Formula; Symmetry; Theory; Remark; Energy of mixing from Pt6ZnAl and Pd6ZnAl in the P4/mmm structure [meV/atom]
intermetallic Pd5PtZnAl; P4/mmm, no. 123; PET-OMat-S (machine-learned potential); -; -4.985
intermetallic Pd5Pt7Zn2Al2; I-42m, no. 121; GGA-PBE; doubtful: it includes the strain energy of another functional's geometry; -4.466